a collision-limit estimate on ωB97M(2)//PBE0-D3(BJ) run on gas-phase reaction [La(SMe)3]2 → 2 La(SMe)3 (remark: not checked against measurements) finished: log₁₀ of the upper-bound high-pressure-limit rate coefficient in s⁻¹ at 200 °C = -12.9, log₁₀ of the upper-bound high-pressure-limit rate coefficient in s⁻¹ at 300 °C = -7.4, log₁₀ of the upper-bound high-pressure-limit rate coefficient in s⁻¹ at 400 °C = -3.5
a collision-limit estimate on CCSD(T)//PBE0-D3(BJ) run on the gas-phase reaction Si(NMe2)2(OH)2 → Si(NMe2)2(OH) + OH (remark: not checked against measurements) finished: log₁₀ of the upper-bound high-pressure-limit rate coefficient in s⁻¹ at 200 °C = -43.5, log₁₀ of the upper-bound high-pressure-limit rate coefficient in s⁻¹ at 300 °C = -32.6, log₁₀ of the upper-bound high-pressure-limit rate coefficient in s⁻¹ at 400 °C = -25.0
a collision-limit estimate on CCSD(T)//PBE0-D3(BJ) run on gas-phase reaction RhCp(C2H4)2 → RhCp(C2H4) + C2H4 (remark: not checked against measurements) finished: log₁₀ of the upper-bound high-pressure-limit rate coefficient in s⁻¹ at 200 °C = -0.9, log₁₀ of the upper-bound high-pressure-limit rate coefficient in s⁻¹ at 300 °C = 2.4, log₁₀ of the upper-bound high-pressure-limit rate coefficient in s⁻¹ at 400 °C = 4.7
a collision-limit estimate on r²SCAN-D4//PBE0-D3(BJ) run on gas-phase reaction MnF3 → MnF2 + F (remark: not checked against measurements) finished: log₁₀ of the upper-bound high-pressure-limit rate coefficient in s⁻¹ at 200 °C = -22.9, log₁₀ of the upper-bound high-pressure-limit rate coefficient in s⁻¹ at 300 °C = -16.1, log₁₀ of the upper-bound high-pressure-limit rate coefficient in s⁻¹ at 400 °C = -11.4
a collision-limit estimate on PBE0-D3(BJ) run on the gas-phase reaction Ru(PhEt)(tBu-dad) → Ru(tBu-dad) + PhEt, PhEt: ethylbenzene, tBu-dad: 1,4-di-tert-butyl-1,4-diazabutadiene (remark: not checked against measurements; a ground state's spin is unsure) finished: log₁₀ of the upper-bound high-pressure-limit rate coefficient in s⁻¹ at 200 °C = -8.4, log₁₀ of the upper-bound high-pressure-limit rate coefficient in s⁻¹ at 300 °C = -3.2, log₁₀ of the upper-bound high-pressure-limit rate coefficient in s⁻¹ at 400 °C = 0.4
a collision-limit estimate on ωB97M-V//PBE0-D3(BJ) run on gas-phase reaction AlMe3(CO) → AlMe3 + CO (remark: not checked against measurements; at the collision or kT/h limit) finished: log₁₀ of the upper-bound high-pressure-limit rate coefficient in s⁻¹ at 200 °C = 13.0
a collision-limit estimate on PBE0-D3(BJ) run on gas-phase reaction Hf(iPr)Cl3 → HfCl3 + iPr (remark: not checked against measurements) finished: log₁₀ of the upper-bound high-pressure-limit rate coefficient in s⁻¹ at 200 °C = -11.3, log₁₀ of the upper-bound high-pressure-limit rate coefficient in s⁻¹ at 300 °C = -6.0, log₁₀ of the upper-bound high-pressure-limit rate coefficient in s⁻¹ at 400 °C = -2.3
a collision-limit estimate on PBE0-D3(BJ) run on gas-phase reaction SiMe3(SiH3) → SiMe2(SiH3) + Me (remark: not checked against measurements) finished: log₁₀ of the upper-bound high-pressure-limit rate coefficient in s⁻¹ at 200 °C = -20.2, log₁₀ of the upper-bound high-pressure-limit rate coefficient in s⁻¹ at 300 °C = -13.4, log₁₀ of the upper-bound high-pressure-limit rate coefficient in s⁻¹ at 400 °C = -8.6
a collision-limit estimate on PBE0-D3(BJ) run on the gas-phase reaction GaBr3 → GaBr2 + Br (remark: not checked against measurements) finished: log₁₀ of the upper-bound high-pressure-limit rate coefficient in s⁻¹ at 200 °C = -19.4, log₁₀ of the upper-bound high-pressure-limit rate coefficient in s⁻¹ at 300 °C = -13.0, log₁₀ of the upper-bound high-pressure-limit rate coefficient in s⁻¹ at 400 °C = -8.6
a collision-limit estimate on PBE0-D3(BJ) run on gas-phase reaction SbCl2(NCO) → SbCl2 + NCO (remark: not checked against measurements) finished: log₁₀ of the upper-bound high-pressure-limit rate coefficient in s⁻¹ at 200 °C = -17.4, log₁₀ of the upper-bound high-pressure-limit rate coefficient in s⁻¹ at 300 °C = -11.2, log₁₀ of the upper-bound high-pressure-limit rate coefficient in s⁻¹ at 400 °C = -6.8
a collision-limit estimate on ωB97M-V//PBE0-D3(BJ) run on the gas-phase reaction SnI3 → SnI2 + I (remark: not checked against measurements) finished: log₁₀ of the upper-bound high-pressure-limit rate coefficient in s⁻¹ at 200 °C = 6.1, log₁₀ of the upper-bound high-pressure-limit rate coefficient in s⁻¹ at 300 °C = 7.9, log₁₀ of the upper-bound high-pressure-limit rate coefficient in s⁻¹ at 400 °C = 9.1
a collision-limit estimate on ωB97M-V//PBE0-D3(BJ) run on gas-phase reaction BMe2Ph → BMe2 + Ph (remark: not checked against measurements) finished: log₁₀ of the upper-bound high-pressure-limit rate coefficient in s⁻¹ at 200 °C = -34.6, log₁₀ of the upper-bound high-pressure-limit rate coefficient in s⁻¹ at 300 °C = -25.1, log₁₀ of the upper-bound high-pressure-limit rate coefficient in s⁻¹ at 400 °C = -18.4